Computed values

[B3LYP-D4/C-PCM] the second intermediate in the aqueous cleavage of the Si-Cl bond of SiCl2(OH)-Cl by acid hydrolysis with H3O⁺, 3 further explicit waters, etchant at 1 mol/L, associative path; at this point: adduct: Si–Cl distance to the leaving group = 2.197 angstrom
[ωB97X-D3(BJ)] the reactant complex of the gas-phase ligand exchange AlCl3 + Si2H6 → AlHCl2 + SiH3SiH2Cl, singlet: Si-Cl bond distance (bond that forms during the reaction) = 3.44 angstrom, Si-Cl MBO (bond formed on reaction) = 0.03
[ωB97X-D3(BJ)] the transition state of the gas-phase ligand exchange WCl5 + SiH2Cl2 → WHCl4 + SiHCl3, doublet path: Si···Cl separation in the nascent bond = 2.25 angstrom, Mayer bond index for the forming Si-Cl bond = 0.76
[ωB97X-D3(BJ)] gas-phase encounter complex of SiCl₃(CH₂CH₂CH₃) and Si(OH)(OSiH₃)₃ leading to SiCl₂(OH)(CH₂CH₂CH₃) and SiCl(OSiH₃)₃, singlet; second reactant: a molecular model of a lone silanol; surface modeled: silica: Si-Cl bond distance (bond that forms during the reaction) = 3.77 angstrom, Si-Cl MBO (bond formed on reaction) = 0.00
[B3LYP-D4/C-PCM] first transition state in the aqueous cleavage of the Si-Cl bond of Si(OH)3-Cl by F⁻, 3 further explicit waters, etchant at 1 mol/L, associative path; at this point: Si-F forms: Si–Cl distance to the leaving group = 2.127 angstrom, abs(ν_imag) = 178 cm^-1, interatomic distance r(Si-F) for the developing bond = 2.331 angstrom, angle between the forming bond and the leaving-group bond = 174 deg
[ωB97X-D3(BJ)] oxidative addition reaction Ru(C₆H₆) + SiH₂Cl₂ → Ru(SiH₂Cl)(C₆H₆)Cl in the gas phase: Si–Cl distance in the product (broken bond) = 3.04 angstrom, Mayer bond order of the broken Si-Cl bond in the product = 0.06, length of the newly formed Ru–Si bond in the product = 2.35 angstrom, Ru-Si Mayer BO (bond formed, product) = 0.91, length of the newly formed Ru–Cl bond in the product = 2.28 angstrom, Ru-Cl Mayer BO (bond formed, product) = 0.89
[ωB97X-D3(BJ)] the gas-phase oxidative addition Pt(CH3)2 + SiH2Cl2 → Pt(SiH2Cl)(CH3)2Cl: Si–Cl distance in the product (broken bond) = 3.73 angstrom, Mayer bond order of the broken Si-Cl bond in the product = 0.04, length of the newly formed Pt–Si bond in the product = 2.25 angstrom, Pt-Si Mayer BO (bond formed, product) = 0.99, length of the newly formed Pt–Cl bond in the product = 2.31 angstrom, Pt-Cl Mayer BO (bond formed, product) = 0.79
[ωB97X-D3(BJ)] the gas-phase ligand exchange SiH2Cl2 + SiH2Cl2 → SiHCl3 + SiH3Cl: r(Si–Cl) for the bond formed in the first product = 2.03 angstrom, Mayer bond order of the new Si-Cl bond in the first product = 1.22, Hirshfeld partial charge on the Si atom of the first product = 0.35 e, r_Si–H (new bond in product 2) = 1.48 angstrom, Si–H Mayer bond order in the second product (new bond) = 0.95, Hirshfeld charge at the Si center of the second product = 0.34 e
[ωB97X-D3(BJ)] gaseous SiCl2(NiPr2)⁺, singlet, cation of: dichloro(diisopropylamido)silicon: distance from the silicon centre to a ligand chlorine atom = 1.965 angstrom, Si–N distance = 1.631 angstrom, Cl-Si-Cl bond angle = 115 deg, minimum bond angle θ(Cl–Si–N) = 121 deg, widest Cl–Si–N angle = 124 deg
[ωB97X-D3(BJ)] the reactant complex of the gas-phase reaction MoOCl4 + Si(CH3)(OSiH3)3 → MoO(CH3)Cl3 + SiCl(OSiH3)3, singlet; second reactant: a molecular model of a methyl; surface modeled: a low-k organosilicate: Si-Cl bond distance (bond that forms during the reaction) = 3.38 angstrom, Si-Cl MBO (bond formed on reaction) = 0.03
[ωB97X-D3(BJ)] gas-phase reaction SiCl(CH3)3 + SiH(OSiH3)3 → Si(CH3)3(Si(OSiH3)3) + HCl, second reactant: a molecular model of a hydride; surface modeled: silica: distance between the Si and Cl atoms of the reacting bond in the first reactant = 2.08 angstrom, Si–Cl Mayer bond order in the first reactant (reacting bond) = 1.09, first reactant's Hirshfeld charge on silicon = 0.39 e, separation between the H and Si atoms of the second reactant's reacting bond = 1.47 angstrom, H-Si Mayer BO (reacting bond, reactant 2) = 0.97
[B3LYP-D4/C-PCM] transition state in the aqueous cleavage of the Si-Cl bond of Si(OSiH3)2(OH)-Cl (a cluster model of SiO2 with leftover Cl) by HF2⁻, 3 further explicit waters, etchant at 1 mol/L, direct path with no adduct; at this point: Si-F forms and Si-Cl breaks: Si–Cl distance to the leaving group = 2.182 angstrom, abs(ν_imag) = 163 cm^-1, interatomic distance r(Si-F) for the developing bond = 2.239 angstrom, angle between the forming bond and the leaving-group bond = 177 deg
[ωB97X-D3(BJ)] gaseous SiCl2Br⁺, singlet, cation of: bromodichlorosilyl radical: distance from the silicon centre to a ligand chlorine atom = 1.947 angstrom, Si–Br distance = 2.094 angstrom, minimum bond angle θ(Br–Si–Cl) = 120 deg, widest Br–Si–Cl angle = 121 deg, Cl-Si-Cl bond angle = 119 deg
[ωB97X-D3(BJ)] oxidative addition reaction Ir(CH₂CHCH₂)(CO)₂ + SiH₂Cl₂ → Ir(CH₂CHCH₂)(SiH₂Cl)Cl(CO)₂ in the gas phase: Si–Cl distance in the product (broken bond) = 2.92 angstrom, Mayer bond order of the broken Si-Cl bond in the product = 0.15, length of the newly formed Ir–Si bond in the product = 2.36 angstrom, Ir-Si Mayer BO (bond formed, product) = 0.75, length of the newly formed Ir–Cl bond in the product = 2.39 angstrom, Ir-Cl Mayer BO (bond formed, product) = 0.68
[ωB97X-D3(BJ)] the product complex of the gas-phase ligand exchange MoCl4 + SiH2I2 → MoCl3I + SiH2ClI, triplet: Si-Cl bond distance (bond that forms during the reaction) = 2.09 angstrom, Si-Cl MBO (bond formed on reaction) = 0.97
[ωB97X-D3(BJ)] transition structure for formation of SiH₂Cl₂ and SiH₃SiH₂Cl via gas-phase ligand exchange of SiHCl₃ with Si₂H₆, singlet path: length of the breaking Si–Cl bond = 2.44 angstrom, Mayer bond order (MBO) of the Si–Cl bond being broken = 0.55, length of the breaking Si–H bond = 1.68 angstrom, Mayer bond order (MBO) of the Si–H bond being broken = 0.40, Si···H separation in the nascent bond = 1.56 angstrom, Mayer bond index for the forming Si-H bond = 0.54
[ωB97X-D3(BJ)] the transition state of the gas-phase reaction HfCp2Cl2 + SiH(NH2)3 → HfHCp2Cl + SiCl(NH2)3, singlet path; second reactant: a molecular model of a hydride on nitride; surface modeled: silicon nitride: Si···Cl separation in the nascent bond = 2.14 angstrom, Mayer bond index for the forming Si-Cl bond = 0.90
[ωB97X-D3(BJ)] vapor-phase conversion of SiH₃N(CH₃)₂ and AlCl₃ into SiH₂ClN(CH₃)₂ and AlHCl₂ by exchange of ligands: r(Si–Cl) for the bond formed in the first product = 2.07 angstrom, Mayer bond order of the new Si-Cl bond in the first product = 1.11, Hirshfeld partial charge on the Si atom of the first product = 0.36 e, r_Al–H (new bond in product 2) = 1.56 angstrom, Al–H Mayer bond order in the second product (new bond) = 0.96, Hirshfeld charge at the Al center of the second product = 0.54 e
[ωB97X-D3(BJ)] gas-phase conversion of SiCl(CH₃)₃ to Si(CH₃)₃(OCHO) via protonolysis by HCOOH with release of HCl: distance between the Si and Cl atoms of the reacting bond in the first reactant = 2.08 angstrom, Si–Cl Mayer bond order in the first reactant (reacting bond) = 1.09, first reactant's Hirshfeld charge on silicon = 0.39 e, separation between the H and O atoms of the second reactant's reacting bond = 0.97 angstrom, H-O Mayer BO (reacting bond, reactant 2) = 0.95
[B3LYP-D4/C-PCM] the intermediate in the aqueous cleavage of the Si-Cl bond of Si(OSiH3)2(OH)-Cl (a cluster model of SiO2 with leftover Cl) by F⁻, 3 further explicit waters, etchant at 1 mol/L, associative path; at this point: adduct: Si–Cl distance to the leaving group = 2.480 angstrom, interatomic distance between Si and F in the new bond = 1.715 angstrom, angle θ between the newly formed bond and the bond to the leaving group (LG) = 179 deg
[ωB97X-D3(BJ)] vapor-phase conversion of SiCl₄ and AlH(CH₃)₂ into SiHCl₃ and Al(CH₃)₂Cl by exchange of ligands: distance between the Si and Cl atoms of the reacting bond in the first reactant = 2.02 angstrom, Si–Cl Mayer bond order in the first reactant (reacting bond) = 1.25, first reactant's Hirshfeld charge on silicon = 0.34 e, separation between the Al and H atoms of the second reactant's reacting bond = 1.59 angstrom, Al-H Mayer BO (reacting bond, reactant 2) = 0.94, Hirshfeld partial charge on the Al atom of the second reactant = 0.55 e
[ωB97X-D3(BJ)] gas-phase silylation TS for TiCl₄ + Si₂Cl₆ → Ti(SiCl₃)Cl₃ + SiCl₄, singlet path: Si···Cl separation in the nascent bond = 2.17 angstrom, Mayer bond index for the forming Si-Cl bond = 0.85
[ωB97X-D3(BJ)] gaseous SiCl2(OMe)⁺, singlet, cation of: dichloro(methoxo)silicon: distance from the silicon centre to a ligand chlorine atom = 1.952 angstrom, Si–O distance = 1.551 angstrom, Cl-Si-Cl bond angle = 120 deg, minimum bond angle θ(Cl–Si–O) = 118 deg, widest Cl–Si–O angle = 122 deg
[B3LYP-D4/C-PCM] Si(SiH₃)₃–Cl in an aqueous environment, before any attack on the bond shown by the dash: Si–Cl distance to the leaving group = 2.128 angstrom
[ωB97X-D3(BJ)] the transition state of the gas-phase ligand exchange SiCl(CH3)3 + SiH3N(CH3)2 → Si(CH3)3(N(CH3)2) + SiH3Cl, singlet path: length of the breaking Si–Cl bond = 2.36 angstrom, Mayer bond order (MBO) of the Si–Cl bond being broken = 0.66, length of the breaking Si–N bond = 1.84 angstrom, Mayer bond order (MBO) of the Si–N bond being broken = 0.79, Si···N separation in the nascent bond = 2.11 angstrom, Mayer bond index for the forming Si-N bond = 0.55
[ωB97X-D3(BJ)] oxidative addition reaction W(CO)₅ + SiH₂Cl₂ → W(SiH₂Cl)Cl(CO)₅ in the gas phase: Si–Cl distance in the product (broken bond) = 4.75 angstrom, Mayer bond order of the broken Si-Cl bond in the product = 0.04, length of the newly formed W–Si bond in the product = 2.58 angstrom, W-Si Mayer BO (bond formed, product) = 0.70, length of the newly formed W–Cl bond in the product = 2.47 angstrom, W-Cl Mayer BO (bond formed, product) = 0.86
[ωB97X-D3(BJ)] gaseous SiCl(NHMe), name: chloro(methylamido)silicon: Si–Cl distance = 2.105 angstrom, Si–N distance = 1.698 angstrom, angle Cl-Si-N = 98 deg
[ωB97X-D3(BJ)] transition state of the gas-phase ligand exchange TiCl4 + SiH3N(CH3)2 → Ti(N(CH3)2)Cl3 + SiH3Cl, singlet path: Si···Cl separation in the nascent bond = 2.26 angstrom, Mayer bond index for the forming Si-Cl bond = 0.69
[ωB97X-D3(BJ)] entrance-channel complex of the gas-phase RhCl(CO)₂ + Si₂H₆ → RhH(CO)₂ + SiH₃SiH₂Cl exchange reaction, singlet: Si-Cl bond distance (bond that forms during the reaction) = 4.39 angstrom, Si-Cl MBO (bond formed on reaction) = 0.04
[ωB97X-D3(BJ)] transition structure for formation of SiHCl₂CH₃ and Al(CH₃)₂Cl via gas-phase ligand exchange of SiHCl₃ with Al(CH₃)₃, singlet path: length of the breaking Si–Cl bond = 2.29 angstrom, Mayer bond order (MBO) of the Si–Cl bond being broken = 0.68, length of the breaking Al–C bond = 2.20 angstrom, Mayer bond order (MBO) of the Al–C bond being broken = 0.42, Si···C separation in the nascent bond = 2.04 angstrom, Mayer bond index for the forming Si-C bond = 0.83
[ωB97X-D3(BJ)] gaseous SiCl2(PH3), name: dichloro(phosphine)silicon: distance from the silicon centre to a ligand chlorine atom = 2.142 angstrom, Si–P distance = 2.418 angstrom, Cl-Si-Cl bond angle = 100 deg, angle Cl-Si-P = 86 deg
[ωB97X-D3(BJ)] the transition state of the gas-phase reaction HfCp2Cl2 + SiH(OSiH3)3 → HfHCp2Cl + SiCl(OSiH3)3, singlet path; second reactant: a molecular model of a hydride; surface modeled: silica: Si···Cl separation in the nascent bond = 2.07 angstrom, Mayer bond index for the forming Si-Cl bond = 1.03